With RPBE, we obtain for germanium substituted for aluminum at the (112)[1-10] symmetrical tilt grain boundary in theta-CuAl2 (0.83 nm² per solute atom) (remark: not checked against measurements) an E_seg at the most stable segregation site, relative to a substitutional site in bulk CuAl2 (negative if bound) of 0.03 eV.